DFT results

Task: estimate the DFT-HSE06 result for the (11-20) facet of WNbTa2C4 (space group R3m) (d_slab = 7.8 Å).
Answer: density of states within about 0.2 eV of the Fermi energy 0.280 states/eV per atom

Task: estimate the DFT-r2SCAN result for IrFe3 (space group Pmmn) (remark: doubtful: it relaxed to a cell whose proportions differ from the given one's by over 8%).
Answer: density of states within about 0.2 eV of the Fermi energy 0.621 states/eV per atom, spin polarisation near the Fermi level -30.60 % and maximum spin magnetic moment on a single atom 3.045 Bohr magnetons

Task: estimate the DFT-r2SCAN result for the (0001) surface of V3Se4 (space group P63/m) (5.0 Å film).
Answer: density of states within about 0.2 eV of the Fermi energy 0.584 states/eV per atom

Task: estimate the DFT-HSE06 result for the (110) surface of Y4RuPt3 (space group P4/mmm) (12.1 Å film).
Answer: density of states within about 0.2 eV of the Fermi energy 0.505 states/eV per atom

Task: estimate the DFT-r2SCAN result for the (11-20) surface of Ti2NAs (space group R3m) (6.3 Å film).
Answer: density of states within about 0.2 eV of the Fermi energy 0.545 states/eV per atom

Task: estimate the DFT-r2SCAN result for CuZrHf4 (space group P4/mmm).
Answer: density of states within about 0.2 eV of the Fermi energy 0.982 states/eV per atom

Task: estimate the r2SCAN+D3(BJ) result for the (001) surface of V3Mo (space group Cmcm) (8.6 Å film).
Answer: density of states within about 0.2 eV of the Fermi energy 1.143 states/eV per atom

Task: estimate the DFT-PBEsol result for the (010) surface of Zr2ZnSi (space group Amm2) (3.8 Å film).
Answer: density of states within about 0.2 eV of the Fermi energy 1.043 states/eV per atom

Q: What does BEEF-vdW give for SnCuRhMg (space group F-43m)?
A: The density of states within about 0.2 eV of the Fermi energy is 0.404 states/eV per atom and the average Fermi velocity is 8.066 10⁵ m/s.

Task: estimate the optPBE-vdW result for the (110) facet of Ga3Co7 (space group C2/m) (d_slab = 7.6 Å).
Answer: density of states within about 0.2 eV of the Fermi energy 1.140 states/eV per atom, spin polarisation near the Fermi level -60.64 % and maximum spin magnetic moment on a single atom 1.744 Bohr magnetons

Task: estimate the DFT-r2SCAN result for the (010) facet of GaCu2CaGe (space group Imm2) (d_slab = 12.2 Å).
Answer: density of states within about 0.2 eV of the Fermi energy 0.459 states/eV per atom

Q: What does optB88-vdW give for the (11-20) facet of ordered Hf0.25Zr0.5Ti0.25N (space group P-6m2) (d_slab = 4.6 Å)?
A: The density of states within about 0.2 eV of the Fermi energy is 0.667 states/eV per atom.

Task: estimate the DFT-PBEsol result for the (100) facet of MoTa4 (space group I4/m) (d_slab = 14.6 Å).
Answer: density of states within about 0.2 eV of the Fermi energy 0.985 states/eV per atom

Task: estimate the DFT-r2SCAN result for the (100) facet of Sn4AuSb2 (space group C2/m) (d_slab = 5.9 Å).
Answer: density of states within about 0.2 eV of the Fermi energy 0.234 states/eV per atom

Q: What does TASK give for the (010) facet of Ag2Te2Se (space group C2/m) (d_slab = 8.2 Å)?
A: The density of states within about 0.2 eV of the Fermi energy is 0.346 states/eV per atom.

Q: What does DFT (LDA) give for Al3IrRu2Sc3 (space group P-62m)?
A: The density of states within about 0.2 eV of the Fermi energy is 0.735 states/eV per atom.

Q: What does DFT-PBEsol give for Ga5HfMg2 (space group I4/mmm)?
A: The density of states within about 0.2 eV of the Fermi energy is 0.341 states/eV per atom, the Hill shear modulus is 33.63 GPa, the Hill-averaged Young's modulus is 88.22 GPa, the C11 is 131.4 GPa, the C12 is 47.07 GPa and the C13 is 53.81 GPa.

Q: What does optB86b-vdW give for the (101) surface of Cu2PSe4 (space group I-42m) (4.8 Å film)?
A: The density of states within about 0.2 eV of the Fermi energy is 0.676 states/eV per atom.

Task: estimate the r2SCAN+SOC result for the (010) facet of Ag2SbS3 (space group Imm2) (d_slab = 11.8 Å) (remark: doubtful: the cell's symmetry or starting geometry may have kept it from a lower structure).
Answer: density of states within about 0.2 eV of the Fermi energy 0.196 states/eV per atom

Task: estimate the DFT-HSE06 result for the (100) facet of PtIr8 (space group I4/mmm) (d_slab = 8.1 Å).
Answer: density of states within about 0.2 eV of the Fermi energy 0.913 states/eV per atom

Q: What does DFT-r2SCAN give for the (010) surface of FePt3Ga (space group C2/c) (7.2 Å film) (remark: doubtful)?
A: The density of states within about 0.2 eV of the Fermi energy is 0.762 states/eV per atom and the spin polarisation near the Fermi level is -57.33 %.

Q: What does r2SCAN+rVV10 give for the (001) facet of Sn4Cu2Ni (space group C2/m) (d_slab = 10.3 Å)?
A: The density of states within about 0.2 eV of the Fermi energy is 0.373 states/eV per atom.

Q: What does r2SCAN+rVV10 give for the (100) surface of IrRhNi2 (space group I-4m2) (3.6 Å film)?
A: The density of states within about 0.2 eV of the Fermi energy is 1.831 states/eV per atom.

Q: What does HSE12 give for the (001) facet of Nb8Ta3 (space group C2/m) (d_slab = 12.4 Å)?
A: The density of states within about 0.2 eV of the Fermi energy is 0.907 states/eV per atom.